Computed values

Calculations on tetragonal Li2Zn2AsP (P-4m2) with PBEsol yield a maximum zone-centre phonon frequency ω_max of the modelled cell of 398.8 1/cm and a mixing energy relative to LiZnP and LiZnAs in the F-43m structure of 4.724 meV per atom.